DFT results

- B1 Mg1 N2 Na1 (space group I-4m2): EV93 (remark: doubtful) hole mass (harmonic mean over directions) 1.543 m_e
- Cu3 Ir4 Sn2 (space group P-3m1): HSE06 volume 14.6 Å³/atom
- Se1 Te1 Zn2 (space group R-3m), in the unit cell of Sn2SeTe: PBEsol density of states within about 0.2 eV of the Fermi level 0.840 states/eV per atom
- C1 N2 Nb1 Zr2 (space group I4mm): rMS-RPBEl (remark: doubtful: it includes the strain energy of another functional's geometry) formation energy -1.18 eV/atom
- CaZnTa2N2O4 (space group I-42m): BLYP (remark: doubtful: it includes the strain energy of another functional's geometry) formation energy -1.96 eV/atom
- Ga3AlP2Sb2 (space group Cmm2), +4.5% uniaxial strain along [001]: SevenNet-0 (machine-learned potential) energy relative to the unstrained cell 8.140 meV/atom, uniaxial stress, positive in tension 2.403 GPa
- Al1 Pd1 Pt2 (space group Fmmm): MACE-MPA-0 (machine-learned potential) lowest optical phonon at the zone centre (negative if imaginary) 46.21 cm⁻¹
- Ir5Tl (space group Cmmm): PET-OMat-S (machine-learned potential) formation energy 0.33 eV/atom